DFT results

Cu1 Te4 V2 [Pm, no. 6] / DFT-r2SCAN / hyperbolic bandwidth 0.00 eV / C*ab 4 / CIELAB lightness 66 / colour coordinate a* 3 / b* -2 / plasma energy (minimum over polarisation directions) 1.81 eV
Ge1 N1 Sc2 [P6₃/mmc, no. 194] / DFT-r2SCAN / hyperbolic bandwidth 0.00 eV / C*ab 4 / CIELAB lightness 77 / colour coordinate a* 3 / b* -3 / plasma energy (minimum over polarisation directions) 1.85 eV
Sc4PtGa3 [Pmm2] / DFT-r2SCAN / hyperbolic bandwidth 0.00 eV / C*ab 9 / CIELAB lightness 76 / colour coordinate a* 4 / b* 8 / plasma energy (minimum over polarisation directions) 1.64 eV
Be1 Pt4 Zn3 [P4/mmm, no. 123] / DFT-r2SCAN / hyperbolic bandwidth 0.00 eV / C*ab 4 / CIELAB lightness 80.6 / colour coordinate a* 0.00 / b* 4 / plasma energy (minimum over polarisation directions) 6.88 eV
Bi3 Hf1 Zr2 [Cmcm, no. 63] / DFT-r2SCAN / hyperbolic bandwidth 0.00 eV / C*ab 4 / CIELAB lightness 76 / colour coordinate a* -1 / b* 4 / plasma energy (minimum over polarisation directions) 1.92 eV
Te4 Zr5 [I4/m, no. 87] / DFT-r2SCAN / hyperbolic bandwidth 0.00 eV / C*ab 7 / CIELAB lightness 70.5 / colour coordinate a* 4 / b* 6 / plasma energy (minimum over polarisation directions) 2.39 eV
zirconium pentatelluride [Cmcm, no. 63] / DFT-r2SCAN / hyperbolic bandwidth 0.00 eV / C*ab 6 / CIELAB lightness 71 / colour coordinate a* 2 / b* 6 / solar absorptivity of a planar surface 52 %
KCuMnSe3 [P21/m] / DFT-r2SCAN / hyperbolic bandwidth 0.00 eV / C*ab 5 / CIELAB lightness 59 / colour coordinate a* -5 / b* 0.0 / plasma energy (minimum over polarisation directions) 0.53 eV
Ta5 W1 [C2/m, no. 12] / r2SCAN+rVV10 / hyperbolic bandwidth 0.00 eV / C*ab 3 / CIELAB lightness 72 / colour coordinate a* 3 / b* -1 / plasma energy (minimum over polarisation directions) 6.05 eV
Ca1 Cu4 P4 Pr2 [P3̄m1, no. 164] / DFT-r2SCAN / hyperbolic bandwidth 0.00 eV / C*ab 3 / CIELAB lightness 73.7 / colour coordinate a* 1 / b* 3 / solar absorptivity of a planar surface 55 %
Ba1 Cu2 Sn2 [C2/m, no. 12] / r2SCAN+rVV10 / hyperbolic bandwidth 0.00 eV / C*ab 3 / CIELAB lightness 76 / colour coordinate a* -2 / b* 3 / plasma energy (minimum over polarisation directions) 3.60 eV
As2 Nd1 Pd4 [P4₂/mnm, no. 136] / DFT-r2SCAN / hyperbolic bandwidth 0.00 eV / C*ab 7 / CIELAB lightness 77 / colour coordinate a* 6 / b* 5 / plasma energy (minimum over polarisation directions) 3.01 eV